First-principles data

At the PBEsol level, Si: silicon with 2 P added and 1 Si removed, structure c4e3ae shows an energy from the start of -0.47 eV.